DFT results

[HSEsol] Ge11C (P3m1): volume = 21 Å³/atom
[r²SCAN] Y₂SSe₂ (Immm, no. 71): longest distance from Y to its first shell of neighbours = 2.852 Å
[PET-MAD-S 1.6 (machine-learned potential)] tantalum aluminum silicide (Ta₄AlSi) (I422, no. 97): bulk modulus = 175 GPa
[SevenNet-0 (machine-learned potential)] iron arsenide (Fe₃As₂) (P3̄m1, no. 164), on the lattice of Ru3As2: lowest optical phonon at the zone centre (negative if imaginary) = -41.82 cm⁻¹
[PET-MAD-S 1.6 (machine-learned potential)] Cs5AgCl4 (I4/mmm), -0.8% uniaxial strain along [001]: energy relative to the unstrained cell = 0.253 meV/atom, uniaxial stress, positive in tension = -0.240 GPa
[PBEsol] manganese aluminum silicide (Mn₄Al₃Si) (P4/mmm, no. 123), +0.75% biaxial strain in the (001) plane: net magnetic moment = 0.8 μB/atom
[HSE06] TlYGeI₆ (P312, no. 149): calculated smallest direct gap = 3.592 eV, hole mass (harmonic mean over directions) = 2.373 m_e
[r²SCAN] intermetallic CoPd₇ (Fm3̄m, no. 225) (remark: doubtful): net magnetic moment = 0.6 μB/atom
[PBEsol] Hf2AlC (C2/m): volume = 16 Å³/atom
[MS2] WC-type RuB: volume = 10 Å³/atom
[PBEsol on HSE06 bands + spin-orbit coupling] scandium indium nitride (Sc₃InN₄) (P4/mmm, no. 123), +1% uniaxial strain along [001] (remark: doubtful): electron mobility at 300 K (along the stress) = 0.101 cm²/(V s), hole mobility at 300 K (mean over directions) = 168.2 cm²/(V s), hole mobility at 300 K (along the stress) = 19.86 cm²/(V s), hole mobility at 300 K (across the stress, on average) = 242.3 cm²/(V s)
[PBEsol] In₂Li₂Se₃Te (C2, no. 5): volume = 27 Å³/atom